First-principles data

Calculations on Al$_{7}$As$_{3}$Bi$_{4}$ (space group R3m, No. 160) with PBEsol yield an E$_{form}$ of -0.06 eV/atom.